First-principles data

When Ni2CoW (space group I-4m2) is calculated with DFT (r2SCAN), the imaginary dielectric function ε2 (interband only) at 3 eV is 36 and the imaginary dielectric function ε2 (interband only) at 5 eV is 9.1.
We ran DFT (r2SCAN) on Zn2La (space group Imma) and found that its mean Bader basin volume V_Bader of La is 24.3 Å^3 and its mean Bader basin volume V_Bader of Zn is 21.0 Å^3.